Calculated properties

DFT (r2SCAN) run on Ga₄Al₃PAs₆ (R3m), uniaxial [0001] strain of -1.5% finished: lowest optical phonon at the zone centre (negative if imaginary) = 39.04 cm⁻¹
DFT (r2SCAN) run on Ba₃NbSn₂O₉ (P3̄m1) finished: lowest optical phonon at the zone centre (negative if imaginary) = -73.03 cm⁻¹
DFT-PBEsol run on Sr₂HfZrP₄ (P2/m) finished: lowest optical phonon at the zone centre (negative if imaginary) = 88.89 cm⁻¹
PET-OMat-S (machine-learned potential) run on cubic Laves phase NbCr₂ finished: lowest optical phonon at the zone centre (negative if imaginary) = 189.4 cm⁻¹
vdW-DF3-opt2 run on SiSe2 (P-3m1) finished: lowest optical phonon at the zone centre (negative if imaginary) = 126.5 cm⁻¹
DFT (r2SCAN) run on In₅P₃AsSb (R3m) finished: lowest optical phonon at the zone centre (negative if imaginary) = 30.16 cm⁻¹, lattice thermal conductivity across the c axis at 300 K = 14.56 W/(m K)
hybrid DFT (HSE06) run on BaMgAg (P6̄m2) finished: lowest optical phonon at the zone centre (negative if imaginary) = 66.59 cm⁻¹
WC run on Ca2PdH4 (I4/mmm) finished: lowest optical phonon at the zone centre (negative if imaginary) = 125.4 cm⁻¹
hybrid DFT (HSE06) run on Ru₃As₂ (P3̄m1) finished: lowest optical phonon at the zone centre (negative if imaginary) = 132.5 cm⁻¹
PET-OMat-S (machine-learned potential) run on Y₃RhAl₃Ge₂ (P6̄2m) finished: lowest optical phonon at the zone centre (negative if imaginary) = 119.7 cm⁻¹
MACE-MPA-0+D3(BJ) (machine-learned potential) run on CaMgAsCl (R3̄m), at p = 6 GPa finished: lowest optical phonon at the zone centre (negative if imaginary) = 87.66 cm⁻¹
DFT (r2SCAN) run on K₄H₂ClBr (P2/m), at p = 4 GPa finished: lowest optical phonon at the zone centre (negative if imaginary) = 51.04 cm⁻¹, mean electronic relative permittivity = 2.616, long-wavelength refractive index (mean over directions) = 1.617
DFT (r2SCAN) run on V₃Pb (Pm3̄n), with the lattice vectors of V₃Pt finished: lowest optical phonon at the zone centre (negative if imaginary) = 90.70 cm⁻¹
SevenNet-0 (machine-learned potential) run on Mg4ZnS5 (I-4m2) finished: lowest optical phonon at the zone centre (negative if imaginary) = 72.21 cm⁻¹
PET-OMat-S (machine-learned potential) run on Ti₂GeC (R3m) finished: lowest optical phonon at the zone centre (negative if imaginary) = 127.7 cm⁻¹
hybrid DFT (HSE06) run on Zr₂AuZn (P4/mmm) finished: lowest optical phonon at the zone centre (negative if imaginary) = 82.36 cm⁻¹
Stillinger-Weber (force field) run on HgZnSe₂ (P3m1), with the lattice vectors of HgZnS₂ finished: lowest optical phonon at the zone centre (negative if imaginary) = 37.22 cm⁻¹
DFT-PBEsol run on PdAu2Cu9 (P-3m1) finished: lowest optical phonon at the zone centre (negative if imaginary) = 72.82 cm⁻¹
DFT-PBEsol run on Na₂Cu₂ZrTe₄ (C2/m) finished: lowest optical phonon at the zone centre (negative if imaginary) = 28.44 cm⁻¹
DFT (r2SCAN) run on CdSiF₆ (R3̄), (101̄0) in-plane biaxial strain of -2% finished: lowest optical phonon at the zone centre (negative if imaginary) = 128.4 cm⁻¹
DFT (LDA) run on Pb₃ZnS₂Se₂ (R3m) finished: lowest optical phonon at the zone centre (negative if imaginary) = 40.46 cm⁻¹
DFT-PBEsol run on HgZn₄Se₂Te₃ (R3m), uniaxial [112̄0] strain of +2.4% finished: lowest optical phonon at the zone centre (negative if imaginary) = 19.05 cm⁻¹
DFT (r2SCAN) run on NiPtAg₂O₄ (P2/m), uniaxial [010] strain of +3% finished: lowest optical phonon at the zone centre (negative if imaginary) = 16.10 cm⁻¹
DFT-PBEsol run on half-Heusler ScRhTe finished: lowest optical phonon at the zone centre (negative if imaginary) = 175.7 cm⁻¹, mean lattice thermal conductivity at 300 K = 15.00 W/(m K), mean lattice thermal conductivity at 300 K with a single isotope of each element = 15.34 W/(m K)